DFT results

Crystal; Symmetry; Case; Method; Result
Co-Rh compound CoRh3; P63/mmc; -; r2SCAN; formation energy 0.00 eV/atom
(C2H3N)2(I2); C2/m; -; r2SCAN+D4; volume 16.0 Å³/atom
Tl2Hg3Se4 (thallium mercury selenide); C2/c; -; HSE06+D3; formation energy -0.33 eV/atom
LiLaMgSb2 (lithium lanthanum magnesium antimonide); P3m1; start: HSE06; GW (G0W0 from HSE06); calculated band gap 1.11 eV